Computed values

r2SCAN+rVV10 predicts that rhombohedral Li₃Ce₃PaSe₈ (R3̄m) has an E_form of -1.8 eV/atom.
r2SCAN meta-GGA predicts that rhombohedral NaTl₂IrO₆ (R3) has an E_form of -1.0 eV/atom.
r2SCAN meta-GGA predicts that tetragonal Mn₂Au (I4/mmm) has an E_form of -0.3 eV/atom.
r2SCAN meta-GGA gives Ca2Ni3AgAs4 (P-4m2) an E_form of -0.6 eV/atom.